Computed values

| compound | symmetry | system | theory | remark | result |
|---|---|---|---|---|---|
| H-transfer step from adsorbed CH3C(N)NH2 to the Co(0001) surface, CH3C(N)NH2* → CH3C(N)NH* + H* | - | - | rev-vdW-DF2 | this method missed its lab check | E_a from the adsorbed reactant 1.01 eV |
| structurally rearranged fluorine-bearing amorphous Al2O3 that has adsorbed 1.8 HF molecules per square nanometer | - | removal of one surface atom as H2O(g), 1.11 nm² cell | HSE06//r2SCAN+rVV10 | not checked against measurements; a rebuilt layer, which a real surface needn't reach; an upper bound; one patch of a glass that a learned potential made | E_rem, lowest value among the sites found, any ligands sourced from the surface 1.38 eV |
| ZnInGaO4 | R3m | vacancy on O's site, ordered model, (1 Ga + 3 Zn)-coordinated O site, neutral, 1e20 defects/cm³ | HSE06 (partly with r2SCAN force constants) + T-matrix and Boltzmann transport | the same calculation in r2SCAN missed its lab check; the real, disordered material conducts heat much less well; a lower structure may have been missed; this charge state may not be the stable one | κ_lat perpendicular to c at 300 K 21.7 W/(m K); lattice thermal conductivity along the c axis at 300 K 15.7 W/(m K) |
| bare cubic TaN(100), distorted | - | surface Ta atom (bonded to 5 N, and to O of the adsorbate; 0.7 Å below the adsorbate-free surface's top heavy atom) beside intact adsorbed H2O, coverage 0.65 per nm² | r2SCAN ΔSCF on r2SCAN+rVV10 geometries | its lab check passed, but had no case like this; the thin slab distorts; the surface is metastable, as it has a lower form; the slab is probably too thin, so it may be 0.4 eV off; at best metastable, as a reacted form is lower | tantalum 4f7/2 core-electron binding energy shift (ΔCEBE) from the same level in the substrate -0.11 eV; initial-state contribution to the Ta 4f7/2 core-level shift relative to the substrate peak -0.24 eV; final-state component of the Ta 4f7/2 CLS (referenced to the substrate line) 0.13 eV |
| Ti3SiC2 | #194 | silicon vacancy (Va_Si) diffusion, self-diffusion | PBEsol on r2SCAN geometries | not checked against measurements; activation energies built on it missed their lab check | in-plane migration barrier, (001) plane 0.76 eV |
| Pt | Fm-3m | Ir on Pt's site at the intrinsic stacking fault on (111) | RPBE on r2SCAN geometries | not checked against measurements | E_seg at the site nearest the fault plane, negative for binding 0.029 eV; segregation energy at the lowest-energy site near the fault (negative = bound) -0.018 eV |
| Pca2₁ Hf0.5Zr0.5O2 with 3.12% Mg on cation sites, compensated by vacancies on 1.56% of O sites | - | (111) film at -1% biaxial strain, one quasi-random Zr16Hf15MgO63 cell | r2SCAN+rVV10 | not checked against measurements | lattice parameter a 5.219 angstrom; unit-cell parameter b 5.028 angstrom; c-axis lattice parameter 5.056 angstrom |
| O vacancy holding two H in amorphous In-Ga-Zn oxide (In:Ga:Zn = 2:1:1) | - | mean over sites | HISS + transition-state theory with r2SCAN prefactors | a learned potential made the glass; not checked against measurements; a larger cell would probably lower r2SCAN's barrier at some sites | log10 of the lowest-barrier reaction rate (per second) from two H on metals to H2 at 100 °C in charge state 0 -7.8; log10 of the lowest-barrier reaction rate (per second) from two H on metals to H2 at 250 °C in charge state 0 -1.7; log10 of the lowest-barrier reaction rate (per second) from two H on metals to H2 at 400 °C in charge state 0 1.7 |
| amorphous In-Ga-Zn oxide (In:Ga:Zn = 1:3:2) | - | 11 O atoms (those within 4 Å of the defect) at an O vacancy (charge +2; the missing O was bonded to 3 Ga; nearest metals Ga at 2.3 Å, Ga at 2.6 Å, Ga at 2.8 Å, Ga at 2.8 Å and Zn at 2.9 Å) | r2SCAN meta-GGA | not checked against measurements; a learned potential made the glass; without the cell's charged background, about 0.2 eV higher per unit of positive charge | mean O 1s binding energy shift in the initial-state approximation, relative to the same atoms without the defect 0.13 eV |
| gaseous TiFCl⁻ | - | doublet, anion of: chlorofluorotitanium | ωB97X-D3(BJ) | a ground state's spin is unsure | distance between the titanium and fluorine atoms 1.858 angstrom; distance between the titanium and chlorine atoms 2.320 angstrom; chlorine–titanium–fluorine angle 180 deg |
| cation-deficient wurtzite AlN with 2.08% of cation sites vacant to compensate Si on 6.25% of cation sites | - | (0001) film at -2% biaxial strain, one quasi-random Al44Si3N48 cell | HSE06 on r2SCAN+rVV10 geometries | this method missed its lab check | computed band-gap energy (counting any defect levels) 4.1 eV |
| Si-I | - | vacancy-fluorine pair (Va_Si–F_i), charge 0, spin 1/2, about Cs symmetry, nucleus: Si with 4 Si at 2.35 to 2.36 Å, 3.74 Å from the atom with the most spin, mean of 2 alike | DD-PBE0 on HSE06 geometries | the isotropic part lacks core polarization | ²⁹Si isotropic hyperfine coupling constant -30.2 MHz; ²⁹Si dipolar hyperfine coupling T (A∥ = a_iso + 2T) -3.68 MHz |
| gaseous TaH3⁺ | - | doublet, cation of: tantalum trihydride | ωB97X-D3(BJ) | - | centre-to-ligand Ta–H distance 1.730 angstrom; hydrogen–tantalum–hydrogen angle 110 deg |
| an isolated pair of neutral Tc and Pd atoms | - | lowest electronic state found, spin-unrestricted | scalar-relativistic r2SCAN | - | ⟨S²⟩ at 2.2 Å 8.90 |
| 4-cation-layer brookite TiO2(111) slab in vacuum | - | indexed on a 9.2 × 5.4 × 5.1 Å cell, bare | r2SCAN+rVV10 | not checked against measurements | avg. bond length of surface O (CN = 2) 1.83 angstrom; avg. Bader charge of surface O (CN = 2) -1.06 e; avg. bond length of surface O (CN = 3) 1.98 angstrom; avg. Bader charge of surface O (CN = 3) -1.19 e |
| silylation channel of the gas-phase WF6 + Si2H6 reaction leading to W(SiH3)F5 + SiH3F | - | - | transition-state theory with Eckart tunneling on PW6B95-D3(BJ)//ωB97X-D3(BJ) | not checked against measurements | log10(k_∞/cm³ molecule⁻¹ s⁻¹) at 100 °C -39.6; log10(k_∞/cm³ molecule⁻¹ s⁻¹) at 200 °C -34.3; log10(k_∞/cm³ molecule⁻¹ s⁻¹) at 300 °C -30.8; log10(k_∞/cm³ molecule⁻¹ s⁻¹) at 400 °C -28.3 |
| amorphous gallium-zinc oxide (2:1 Ga:Zn) | - | Ga atom (bonded to 4 O at 1.83 to 1.85 Å), defect-free, quenched sample 2 | LAK on r2SCAN geometries | such values missed their lab check; a learned potential made the glass | C_Q(⁷¹Ga) 9.5 MHz |
| free-standing Hf0.5Zr0.5O2 slab (parent phase: polar orthorhombic Pca21, orientation: (001), cation layers: 6) | - | polar axis c, Hf and Zr in alternate planes, 1×2 cell, with 2 × (OH⁻ added on the positive face and H⁺ added on the negative face), doped with 1 Si for Hf per 53 Å² cell, dopants in the outermost cation layer at the polarization's positive face | one-shot HSE06 on r2SCAN+rVV10 orbitals and geometries | not checked against measurements; sensitive to the arrangement of H; the k-mesh can miss a band edge | ionization energy at the positive polar face 7.47 eV; ionisation energy I of the surface with negative bound charge 6.66 eV; χ (P⁺ surface) 2.12 eV; electron affinity (EA) on the face with negative polarisation charge 1.31 eV; computed band-gap energy (counting any surface states) 5.3 eV |
| RuAl(110) (clean surface) | - | surface Ru atom (bonded to 6 Al and 4 Ru, and to W and Cl of the adsorbate; 0.2 Å above the adsorbate-free surface's top heavy atom; one of 2 alike) beside reacted WCl6 (split into Cl4W (on Al and Ru) and 2 × Cl (on Al and Ru)), coverage 1.00 per nm² | r2SCAN+rVV10 | other products may be lower | smallest bonded Ru–Al distance 2.61 angstrom; Ru-Al bond length (max) 2.72 angstrom; minimum Ru–Ru bond length 2.78 angstrom; max. Ru-Ru bond distance 3.09 angstrom; d(Ru–W_ads) 2.40 angstrom; d(Ru–Cl_ads) 2.52 angstrom |
| amorphous mixed oxide of indium, gallium and zinc in the atomic proportions 5:1:6 | - | O atom (neighbours Zn at 1.95 Å (which has 4 O), Zn at 2.03 Å (4 O), Zn at 2.10 Å (4 O), In at 2.12 Å (4 O); 2.12 Å from the defect) at an O vacancy (charge +2; the missing O was bonded to 2 In and 2 Zn; nearest metals Zn at 2.0 Å, Zn at 2.4 Å, In at 2.4 Å, In at 2.7 Å and Zn at 3.0 Å), 1 eV broadening, energy scale calibrated to ZnO's measured peak | r2SCAN with a full core hole | not checked against measurements; a learned potential made the glass | O K-edge absorption cross section at the 1st of 4 peaks 0.81 Mb; absolute height of the 2nd of 4 peaks in the oxygen K-edge absorption spectrum 0.91 Mb; σ_peak (O K-edge XAS, peak 3 of 4) 0.77 Mb; cross section at the 4th of 4 maxima in the O K-edge XANES 0.55 Mb |
| one Li atom on free-standing monolayer 1T-HfS2 with two S vacancies, one in each face and as close as they can be | - | - | rev-vdW-DF2 on r2SCAN+rVV10 geometries | the same calculation in r2SCAN+rVV10 missed its lab check | saddle-point energy for passing through, measured from the free-atom limit -0.81 eV; saddle-point energy for permeation through the sheet, relative to an adatom on the pristine sheet 2.02 eV |
| the aqueous reaction Si(OH)2(CH3)(OSi(OH)3) + H3PO4 → Si(OH)2(CH3)(OP(O)(OH)2) + Si(OH)4 | - | undissociated molecules at 1 mol/L in pure water, no explicit solvent | ωB97M-V/C-PCM//B3LYP-D4 | checked against only a few measurements | G(products) − G(reactants) at 25 °C 4.9 kJ/mol |
| amorphous In-Ga-Zn oxide (In:Ga:Zn = 4:1:1) | - | O atom (bonded to 2 In and 1 Ga; 3.00 Å from the defect) at an O vacancy holding one H (charge +1; as H on metal; the missing O was bonded to 2 In and 1 Ga; nearest metals In at 2.0 Å, In at 2.2 Å, Ga at 2.9 Å, In at 3.3 Å and In at 3.9 Å) | HSE06 on r2SCAN geometries | such values missed their lab check; a learned potential made the glass; includes a lasting rearrangement of the glass | ¹⁷O quadrupole coupling constant (C_Q) 5.16 MHz |
| CCHC(O)CHC/Rh(211) | - | - | r2SCAN+rVV10//rev-vdW-DF2 | the same calculation in rev-vdW-DF2 missed its lab check; the slab's lower magnetic state isn't used | formation energy referenced to gas-phase CH4, H2O and H2 5.86 eV |
| monoclinic HfO2 | - | lithium incorporated on the hafnium sublattice (Li_Hf), net spin 1 μB at charge 0 and 0 μB at charge -1 | r2SCAN meta-GGA | from an extrapolated curve; such values missed their lab check | relaxation energy in charge state 0, from the equilibrium geometry of charge state -1 1.08 eV; Huang–Rhys factor in charge state 0, starting from the geometry of charge state -1 34 |
| amorphous SiO2 surface carrying 4.1 × 10¹⁴ OH/cm² | - | band of the C-H stretch of CH3 bonded to N (the higher in wavenumber of 2 such; 3 modes per cell) at the reacting site after the step O-H* + SiMe2(NMe2)2 → O-SiMe(NMe2)2* + CH4, 1.5 nm² cell | rev-vdW-DF2 | one small patch, and a learned potential made the glass; the product may have lower forms | mean bond distance of the stretching bonds 1.104 angstrom |
| surface reaction SiH3N(CH3)2(a) → SiH2N(CH3)2(a) + H(a) on the Si termination of TiSi(210) (unit cell axes b < c < a) | - | - | r2SCAN+rVV10//rev-vdW-DF2 | not checked against measurements | reaction energy at infinite separation of the adsorbed species -0.27 eV |
| amorphous mixed oxide of indium, gallium and zinc in the atomic proportions 3:1:2 | - | Zn atom (bonded to 4 O; 3.42 Å from the defect) at an O vacancy (charge +2; the missing O was bonded to 3 In and 1 Zn; nearest metals In at 2.4 Å, In at 2.4 Å, In at 2.4 Å, Zn at 2.9 Å and In at 3.2 Å) | r2SCAN meta-GGA | such values missed their lab check; a learned potential made the glass | ⁶⁷Zn NMR quadrupolar coupling parameter C_Q 33.6 MHz; quadrupolar asymmetry 0.56 |
| clean W(110) surface | - | reaction Hf(NEtMe)4 → C12H31HfN4* + H* (by C-H scission; Hf(NEtMe)4 = tetrakis(ethylmethylamido)hafnium) at a full inhibitor layer of butanethiol (bound by BuSH → C4H9* + S* + ½ H2; 2.7 per nm²), 1.48 nm² cell, gas at 10 Pa | transition-state theory on rev-vdW-DF2//r2SCAN+rVV10 | not checked against measurements; the inhibitors move aside, over an unknown barrier; with estimated vibrations | log10 γ (γ = reaction probability per collision) at 250 °C -11.8 |
| ordered Sc0.125Al0.875N | #8 | barium incorporated on the scandium sublattice (Ba_Sc), an ordered alloy | r2SCAN with HSE06 band edges + a polaron self-interaction correction | such peaks were too low in GaN; this method missed its lab check on levels | luminescence peak if a centre of charge 0 captures an electron radiatively 2.45 eV |
| t-phase HfO2 (space group P42/nmc) with 12.5 cation% Ti | - | stress-free, one quasi-random Hf28Ti4O64 cell | HSE06 hybrid DFT | not checked against measurements; the tetragonal cell is distorted, and is tetragonal only on average | shortest pseudocubic lattice parameter 5.033 angstrom; second-longest pseudocubic lattice parameter 5.053 angstrom; largest pseudocubic lattice parameter 5.245 angstrom |
| free-standing (110) film of 5 cation layers cut from zinc blende (F-43m) GaN | - | indexed on a 4.5 × 4.5 × 4.5 Å cell, bare | one-shot HSE06 on r2SCAN+rVV10 orbitals and geometries | not checked against measurements; the k-mesh can miss a band edge | bulk-referenced electron affinity (average of the two surfaces) 3.83 eV |